With PBEsol, we obtain for Ni2 Pd1 Pt1 in Cmmm, orthorhombic an electronic density of states near the Fermi level (within about 0.2 eV) of 1.578 states/eV per atom, a mean Fermi velocity ⟨v_F⟩ of 2.591 10⁵ m/s, a spin polarization near E_F of -60.05 %, a largest local spin magnetic moment μ_spin of 0.712 Bohr magnetons, a direction-averaged Drude plasma frequency of 6.409 eV and a ρ × λ (directional average) of 5.088 10⁻¹⁶ Ω m².
With PBEsol, we obtain for CoCuGe2 in Pmn21 (-1% biaxial strain in the (100) plane) an electronic density of states near the Fermi level (within about 0.2 eV) of 0.390 states/eV per atom, an E(ε) − E(0) of 1.252 meV/atom and an avg. in-plane stress (+ = tension) of -1.320 GPa.